Simulation summary

crystal; space group; case; theory; remark; result; measured
ilmenite zinc metastannate; -; point defect O_i; r2SCAN with HSE06 band edges; -; (2+/+) level relative to the valence band maximum 0.65 eV; -
FeRh2Zr3; P4/mmm, No. 123; -; r2SCAN + spin-orbit coupling; -; "magnetic anisotropy constant K -0.0050 MJ/m³; MCA energy -0.0033 meV per magnetic atom"; -
β-tin tetraborate; -; -; DFT (r2SCAN); -; upper bound on the theoretical polarization switching field 89.8 MV/cm; -
Pd4Au2Bi3; C2/m; 197Au Mössbauer spectrum; DFT (r2SCAN); -; "electric quadrupole splitting at the gold nucleus 1.41 mm/s; Vzz(Au) 12.3 ×10²¹ V/m²; EFG asymmetry parameter η at the Au site 0.68"; -
Co2Ni5Pt2; C2/m, No. 12; -; r2SCAN + spin-orbit coupling; -; "orbital moment per Co atom for M ∥ [−0.11 0 1] 0.072 μB; orbital moment per Pt atom for M ∥ [−0.11 0 1] 0.089 μB; m_orb(Pt) for M ∥ b 0.091 μB"; -
S6Sb3Sc; P21/m, No. 11; -; HSE06 + spin-orbit coupling; -; "conductivity-to-relaxation-time ratio (undoped, most conductive direction, 600 K) 1.4e-05 ×10¹⁸ per Ω m s; intrinsic conductivity per relaxation time σ/τ at 600 K along the second most conductive axis 1.4e-05 ×10¹⁸ per Ω m s; undoped σ/τ along the least conducting axis at 600 K 4.4e-06 ×10¹⁸ per Ω m s"; -
Cl10OsY6; P-1, No. 2; -; r2SCAN+rVV10; -; "calculated minimum direct energy gap 0.36 eV; calculated fundamental gap including spin–orbit effects 0.33 eV"; -
Co2NiPt; Pmma, No. 51; -; r2SCAN + spin-orbit coupling; -; "local orbital moment on Ni for spin quantisation along the a axis 0.026 μB; local orbital moment on Pt for spin quantisation along the a axis 0.106 μB; orbital moment of Ni for c-axis magnetisation 0.009 μB; orbital moment of Pt for c-axis magnetisation 0.104 μB"; -
Na3O5Os; P3121, No. 152; -; DFT (r2SCAN); -; "Vzz(Os) 54.2 ×10²¹ V/m²; EFG asymmetry parameter η at the Os site 0.87; magnitude of CQ(Os) 1128 MHz; highest-frequency Os NQR line 631 MHz"; -
InGa2Sb3; Cc; -; r2SCAN+rVV10; -; "root-mean-square displacement of In along one axis at 298 K 0.117 Å; root-mean-square displacement of Ga along one axis at 298 K 0.110 Å; root-mean-square displacement of Sb along one axis at 298 K 0.103 Å"; -
CKO5Pu; P63/mmc, No. 194; temp. 300 K; DFT (r2SCAN); -; "lattice thermal conductivity along the a axis within a single 100 nm grain 2.9 W/mK; intragrain lattice thermal conductivity along b for a grain size of 100 nm 2.9 W/mK; lattice thermal conductivity along the c axis within a single 100 nm grain 1.1 W/mK"; -
BK3P2; C2/c, No. 15; electrons in the conduction band; r2SCAN + spin-orbit coupling; -; Seebeck coefficient α for a doping density of 1e+21/cm³ at 900 K -118 μV/K; -
AlAuNbZn; Pmmm, No. 47; -; DFT (r2SCAN); -; "Vzz(Au) 29.6 ×10²¹ V/m²; EFG asymmetry parameter η at the Au site 0.13"; -
HfCrAs2; P-3m1; -; r2SCAN + spin-orbit coupling; -; local orbital moment on Cr for spin quantisation along the a axis -0.003 μB; -
RbCrVS3; P21/m; -; DFT (r2SCAN); -; "Neel temperature 306 K; magnetic ordering temperature in the mean-field approximation 822 K"; -
Cu2CdSnTe3S; Cm; -; r2SCAN+rVV10; -; "root-mean-square displacement of Cu along one axis at 0 K 0.054 Å; root-mean-square displacement of Cd along one axis at 0 K 0.047 Å; root-mean-square displacement of Sn along one axis at 0 K 0.040 Å; root-mean-square displacement of Te along one axis at 0 K 0.040 Å; root-mean-square displacement of S along one axis at 0 K 0.053 Å"; -
AuIrSe2; R-3m, No. 166; 193Ir Mössbauer resonance; DFT (r2SCAN); -; "electric quadrupole splitting at the iridium nucleus 2.16 mm/s; Vzz(Ir) 14.0 ×10²¹ V/m²; EFG asymmetry parameter η at the Ir site 0.00"; -
AgBa2P3; Fmmm, No. 69; -; r2SCAN+rVV10; -; formation energy from the elements -0.8 eV per atom; -
BaGe2IrRu; I-4m2, No. 119; -; DFT (r2SCAN); -; "magnitude of CQ(Ru) 35.2 MHz; highest-frequency Ru NQR line 10.5 MHz; Vzz(Ir) 17.5 ×10²¹ V/m²; EFG asymmetry parameter η at the Ir site 0.00; magnitude of CQ(Ir) 346 MHz; highest-frequency Ir NQR line 173 MHz"; -
CaGeN2(110) on a GeSb2Te4(0001) substrate; -; -; r2SCAN+rVV10 with HSE06 band edges; this method missed its lab check; CBM of CaGeN2 relative to GeSb2Te4 3.17 eV; -
Ge4Lu6O17; P2/c, No. 13; point defect Sb_Ge, Wyckoff site 4g, x = 0.28, y = 0.08, z = 0.23, growth conditions minimizing the defect's E_form; r2SCAN with HSE06 band edges; -; "formation energy at the VBM for charge state +1 -1.44 eV; formation energy at the VBM for charge state 0 2.12 eV; formation energy at the VBM for charge state -1 5.46 eV"; -
Cu2Mg; Fd-3m, No. 227; -; DFT (PBE); -; "compressional wave velocity vp 5.00 km/s; shear sound velocity 2.58 km/s; θ_Debye 351 K"; Debye temperature 332 K (C15)
interface between Yb3Ge5 and c-BN(110); -; -; DFT (r2SCAN); -; specific interface energy γi 3.13 J m-2; -
Ba3O5Pu2S2; Cmcm, No. 63; -; DFT (r2SCAN); -; Pu magnetic moment 3.54 μB; -
NbPtTa2; P42/mmc, No. 131; -; DFT (r2SCAN); -; "Vzz(Pt) 3.63 ×10²¹ V/m²; EFG asymmetry parameter η at the Pt site 0.51"; -
O7TaY3; C2221, No. 20; -; DFT (r2SCAN); -; effective mass of the electron polaron 3.8 m0; -
AlVZr2; P4/mmm, No. 123; -; r2SCAN + spin-orbit coupling; -; "orbital moment of Zr for c-axis magnetisation -0.009 μB; local orbital moment on Zr for spin quantisation along the a axis -0.009 μB"; -
strontium titanate; P4mm, No. 99; point defect Nb_Ti, at the allowed chemical potentials that minimize its formation energy; r2SCAN with HSE06 band edges; "further charges may be stable; By its imaginary polar vibration the perfect crystal would distort at 0 K, and these numbers are for the undistorted form"; formation energy ΔEf with the Fermi level at the center of the bandgap -1.50 eV; -
MnAu6Zn8; R-3; -; DFT (r2SCAN); -; "magnitude of CQ(Au) 103 MHz; highest-frequency Au NQR line 52.6 MHz"; -
diamond cubic silicon; Fd-3m, No. 227; nearest-neighbor Sn_Si–In_Si pair; DFT (r2SCAN); -; "E(d = 3.85 Å) − E(nearest pair) for q = -1 (lowest found) -0.07 eV; E(d = 4.52 Å) − E(nearest pair) for q = -1 (lowest found) -0.16 eV; E(d = 5.45 Å) − E(nearest pair) for q = -1 (lowest found) -0.13 eV"; -
CdAl4As4S; R3m; holes; r2SCAN + spin-orbit coupling; -; "peak τ-scaled power factor σS²/τ at 600 K 16 ×10¹⁰ W/(m K² s); peak τ-scaled power factor σS²/τ at 900 K 33 ×10¹⁰ W/(m K² s)"; -
FeGeOS; Pca21, No. 29; -; DFT (r2SCAN); -; "root-mean-square displacement of iron atoms along a at 298 K 0.132 Å; root mean square displacement (RMSD) of Fe along the crystallographic b axis at 298 K 0.108 Å; rms thermal displacement of Fe atoms parallel to c at 298 K 0.145 Å; root-mean-square displacement of germanium atoms along a at 298 K 0.113 Å; root mean square displacement (RMSD) of Ge along the crystallographic b axis at 298 K 0.120 Å; rms thermal displacement of Ge atoms parallel to c at 298 K 0.120 Å"; -